Task: estimate the HSE result for Pb2HgSnS4 [R-3m].
Answer: D_calc 7.294 g/cc, mean nearest-neighbor separation 2.878 Å, lattice parameter a 4.125 Å, unit-cell parameter c 39.95 Å and ⟨d⟩ from the Hg site to its 6 NNs 2.802 Å

Q: What does r²SCAN give for Ru2CoNiAl4 [Immm]?
A: The D_calc is 7.150 g/cc, the mean nearest-neighbor separation is 2.501 Å, the lattice parameter a is 5.791 Å, the b is 5.844 Å and the unit-cell parameter c is 11.74 Å.

Experiment gives PuNi2 (Fd-3m) a density of 13.1 g/cm³ (Cu2Mg type, X-ray) and a = 7.141 Å (Cu2Mg type, Pu-rich limit).
Task: estimate the GGA-PBEsol result for C15 PuNi2.
Answer: D_calc 14.08 g/cc, mean nearest-neighbor separation 2.612 Å, lattice parameter a 6.987 Å and ⟨d⟩ from the Ni site to its 6 NNs 2.470 Å

Task: estimate the r²SCAN result for NbMo2Ge2Si4 [Fmm2].
Answer: D_calc 6.983 g/cc, mean nearest-neighbor separation 2.637 Å, lattice parameter a 4.626 Å, b 8.051 Å, unit-cell parameter c 13.85 Å and ⟨d⟩ from the Mo site to its 10 NNs 2.670 Å

Q: What does r²SCAN give for Ti2Nb3Ni5 [P4/mmm]?
A: The D_calc is 8.030 g/cc, the mean nearest-neighbor separation is 2.573 Å, the lattice parameter a is 2.866 Å, the unit-cell parameter c is 16.82 Å and the ⟨d⟩ from the Ni site to its 14 NNs is 2.807 Å.

In experiments on unstrained CO (solid, P213), the density is 1.05 g/cm³ (corrected to 0 K).
Task: estimate the HSE06+D3 result for α-carbon monoxide (under uniaxial strain of -2.4% in the [001] direction).
Answer: D_calc 1.049 g/cc and mean nearest-neighbor separation 1.131 Å

Task: estimate the r²SCAN result for Ti2Ag5 [R-3m].
Answer: D_calc 8.694 g/cc, mean nearest-neighbor separation 2.855 Å, lattice parameter a 2.929 Å, unit-cell parameter c 48.99 Å and ⟨d⟩ from the Ag site to its 12 NNs 2.916 Å

Q: What does HSE give for Au2CdSiS3Te [Cm]?
A: The D_calc is 6.441 g/cc, the mean nearest-neighbor separation is 2.301 Å, the lattice parameter a is 8.448 Å, the b is 7.958 Å, the unit-cell parameter c is 7.135 Å and the ∠(a, c) of the conventional cell is 125.4 degrees.

Q: What does r²SCAN give for ZrS [P-62m]?
A: The D_calc is 5.161 g/cc, the mean nearest-neighbor separation is 2.515 Å, the lattice parameter a is 6.336 Å, the unit-cell parameter c is 3.422 Å and the ⟨d⟩ from the S site to its 5 NNs is 2.574 Å.

Q: What does GGA-PBEsol give for NdAs2O4Cl [P4/mmm]?
A: The D_calc is 5.829 g/cc, the mean nearest-neighbor separation is 2.223 Å, the lattice parameter a is 3.664 Å, the unit-cell parameter c is 8.351 Å and the ⟨d⟩ from the As site to its 4 NNs is 2.047 Å.

Q: What does GGA-PBEsol give for HgSnAs2 [Pmm2]?
A: The D_calc is 6.890 g/cc and the mean nearest-neighbor separation is 2.629 Å.

Task: estimate the GGA-PBEsol result for aluminium monotelluride [Fm-3m].
Answer: D_calc 5.299 g/cc, mean nearest-neighbor separation 2.893 Å, lattice parameter a 5.787 Å and ⟨d⟩ from the Al site to its 6 NNs 2.893 Å